{"formula": "Al2Ge2O7", "sg": "C2/c", "case": "electrons", "xc": "r2SCAN + spin-orbit coupling", "Seebeck coefficient at 300 K (doping 1e+18 per cm³) [μV/K]": -377, "Seebeck coefficient at 300 K (doping 1e+19 per cm³) [μV/K]": -189, "Seebeck coefficient at 300 K (doping 1e+20 per cm³) [μV/K]": -57}
{"formula": "ZnGaON", "sg": "Pca2_1, orthorhombic", "case": "electrons in the conduction band", "xc": "r2SCAN + spin-orbit coupling", "Seebeck coefficient at 300 K (doping 1e+18 per cm³) [μV/K]": -283, "Seebeck coefficient at 300 K (doping 1e+19 per cm³) [μV/K]": -113, "Seebeck coefficient at 300 K (doping 1e+20 per cm³) [μV/K]": -30}
{"formula": "Ag3TaTe2Se2", "sg": "Cmm2, orthorhombic", "case": "electrons in the conduction band", "xc": "HSE06 + spin-orbit coupling", "Seebeck coefficient at 300 K (doping 1e+18 per cm³) [μV/K]": -577, "Seebeck coefficient at 300 K (doping 1e+19 per cm³) [μV/K]": -382, "Seebeck coefficient at 300 K (doping 1e+20 per cm³) [μV/K]": -208, "Seebeck coefficient at 300 K (doping 1e+21 per cm³) [μV/K]": -66}
{"formula": "BaCuSi2P3", "sg": "P21/m", "case": "electrons", "xc": "r2SCAN + spin-orbit coupling", "remark": "The undoped crystal's own electrons and holes change the coefficient by 10 μV/K or more up to 10¹⁸ per cm³ at 900 K, and the second set's often at heavier doping and lower temperature too. Those values hang on the gap, and on giving electrons and holes the same relaxation time. r2SCAN usually makes a gap too narrow. HSE06 gives these bands a gap of 1.13 eV", "Seebeck coefficient at 300 K (doping 1e+18 per cm³) [μV/K]": -413, "Seebeck coefficient at 300 K (doping 1e+19 per cm³) [μV/K]": -220, "Seebeck coefficient at 300 K (doping 1e+20 per cm³) [μV/K]": -67}